Compound  Space group  Case  Method  Remark  Result
BiAs3O6  P-1  -  HSE06 hybrid DFT  -  volume 19 Å³ per atom
Sr8Au2Se7  R-3m  -  r2SCAN+rVV10  -  volume 30 Å³ per atom
Mn8O40Si15V  P-1  -  r2SCAN+U  -  shear modulus 82 GPa; Young's modulus 208 GPa
Ca9CdO10  C2/m  -  r2SCAN meta-GGA  -  volume 14 Å³ per atom
BaTiSb2  I-42d  (110) surface  RPBE  relaxed again to a c axis 11% longer than its try's  adsorption energy of H by RPBE -0.20 eV
ordered Ba0.2Sr0.8O  R-3m  -  r2SCAN meta-GGA  -  volume 18 Å³ per atom
CaO4  I4/mmm  He interstitial defect  r2SCAN meta-GGA  -  change of the cell's net moment with one He atom added 0.00 μB
C4NNbTaTi3  Cm  -  r2SCAN meta-GGA  -  bulk modulus 290 GPa
SSe8  C2  -  HSE06 hybrid DFT  -  computed band gap 1.7 eV
Ir2Mo3O12  R-3c  -  HSE06 hybrid DFT  -  computed least direct gap 2.86 eV; computed band gap with spin-orbit coupling 2.39 eV; density 4.87 g/cm³; energy above competing phases -30 meV/atom
In3Pt5  R3m  -  r2SCAN meta-GGA  -  density 14.60 g/cm³; energy above competing phases 34 meV/atom; cohesive energy 4.97 eV/atom; states at Fermi level 0.32 per eV per atom
F5KSb  P1  -  r2SCAN+rVV10  -  density 3.78 g/cm³; energy above competing phases 42 meV/atom; cohesive energy 3.92 eV/atom